GGA-PBEsol gives a free-standing 2D crystal of BiSbSTe2 an electron affinity χ of 4.52 eV.